Formula & Space group & Functional & Kurtz–Perry effective second-harmonic generation coefficient d$_{KP}$ [pm/V] & Largest nonlinear optical coefficient d with fundamental and second harmonic polarised in the same direction [pm/V] & Miller's delta [pm/V] \\
\hline
Hg2GeSe4 & I-4 & r²SCAN & 106 & 145 & 0.178 \\